chromium trioxide in #40 | DFT (LDA) (remark: doubtful) | directional harmonic mean hole mass ⟨1/m_h*⟩⁻¹ 2.136 m₀